| crystal | case | theory | remark | E(+3/+2) − EV, with EV of amorphous InGaZnO4 [eV] | E(+2/+1) − EV, with EV of amorphous InGaZnO4 [eV] |
|---|---|---|---|---|---|
| O vacancy with added N near the amorphous SiO2/amorphous InGaZnO4 interface (model 2) | 0.5 Å from interface 1 on the amorphous InGaZnO4 side | HISS | one site in one model; a metastable level in HSE06; includes a wider rearrangement of the stack; the same calculation in HSE06 missed its lab check | 1.30 | 1.77 |